First-principles data

Cd3HgSeS3 [Amm2] by MS2 -> hole effective mass (harmonic mean over directions) 0.206 m_0, mixing energy relative to Cd3HgS4 and Cd3HgSe4 in the Amm2 structure -1.045 meV atom⁻¹
CsRbSr2Cl6 [Cmmm] by HSEsol (remark: doubtful) -> hole effective mass (harmonic mean over directions) 1.458 m_0
BaCuCrTeS2 [P21/m] by DFT-r2SCAN (remark: doubtful) -> hole effective mass (harmonic mean over directions) 1.104 m_0
nickel dioxide [P63mc], two-dimensional (2D) nanosheet, 1-layer-thick film by optPBE-vdW -> hole effective mass (harmonic mean over directions) 3.900 m_0
Zn5S2Te3 [I-4m2] by DFT-r2SCAN -> hole effective mass (harmonic mean over directions) 0.296 m_0
TlCdF2Br [P4mm] by EV93 -> hole effective mass (harmonic mean over directions) 1.593 m_0
Sc2BiSbSe6 [Cm] by HLE17 -> hole effective mass (harmonic mean over directions) 0.737 m_0
ordered Sc0.8Ga0.2N [Immm] by DFT-PBEsol -> hole effective mass (harmonic mean over directions) 0.400 m_0, Hill-averaged shear modulus GH 142.8 GPa, aggregate Young's modulus Y (VRH) 349.9 GPa, Poisson's ratio νH in the Hill approximation 0.226, speed of sound (longitudinal, polycrystalline) 9.091 km/s
Ag4B4TeSSe6 [P1] by DFT-PBEsol (remark: doubtful) -> hole effective mass (harmonic mean over directions) 0.675 m_0
AgCoF4 [Cmmm] by r2SCAN+rVV10 (remark: not the ground state; doubtful) -> hole effective mass (harmonic mean over directions) 1.681 m_0
La4Ti2N4Te3S [Amm2] by DFT-r2SCAN -> hole effective mass (harmonic mean over directions) 0.517 m_0, mixing energy relative to La2TiN2S2 and La2TiN2Te2 in the I4/mmm structure 14.66 meV atom⁻¹
Ge2Mg2SeS2Te [Cm] by WC -> hole effective mass (harmonic mean over directions) 0.303 m_0